Computed values

hexagonal Nd2NiSn3 [P6/mmm, No. 191] by DFT-PBE → lattice constant a 9.143 Å, lattice constant c 4.295 Å
tetragonal Pb2ZrSnO6 [P4/mmm, No. 123] by DFT-PBE (remark: doubtful) → hole mass (harmonic mean over directions) 1.648 m_e
monoclinic Zr2NbWC4 [C2/m, No. 12], -1.2% axial strain in the [100] direction by DFT-PBE → density of states within about 0.2 eV of the Fermi level 0.344 states/eV per atom
rhombohedral ordered Hf0.4Zr0.6O2 [R-3m, No. 166] by SevenNet-l3i5+D3(BJ) (machine-learned potential) → lowest optical phonon at the zone centre (negative if imaginary) 65.03 cm⁻¹
cubic LuAuSn [F-43m, No. 216], +1.6% axial strain in the [001] direction by PET-OMAD-S (machine-learned potential) → energy relative to the unstrained cell 1.660 meV/atom, uniaxial stress, positive in tension 1.405 GPa
orthorhombic GdFePt [Imma, No. 74], biaxially strained by +2.4% in the (001) plane, cell otherwise fixed by PET-OMat-S (machine-learned potential) → energy relative to the unstrained cell 16.90 meV/atom, mean in-plane stress, positive in tension 5.899 GPa
monoclinic ordered AlP0.375As0.625 [Pm, No. 6] by GFN1-xTB (tight binding) → volume 21.5 Å³/atom
TiNbN2 [Pmm2] by DFT-PBEsol → bulk modulus 301 GPa
trigonal Cd2HgS2Se [P3m1, No. 156], biaxially strained by +1.6% in the (0001) plane, cell otherwise fixed by PET-OMAD-S (machine-learned potential) → energy relative to the unstrained cell 5.073 meV/atom, mean in-plane stress, positive in tension 1.904 GPa
rhombohedral AgCoO2 (silver cobalt oxide) [R-3m, No. 166] by WC → theoretical band gap 0.00 eV
FeCoGa2 [P4/mmm], -2.4% uniaxial strain along [110] by DFT-PBEsol → net moment 0.10 μB/atom
Si5C3Ge2 [Cm], +3.6% uniaxial strain along [001], other dimensions held by PBE+D3 → density of states within about 0.2 eV of the Fermi level 0.219 states/eV per atom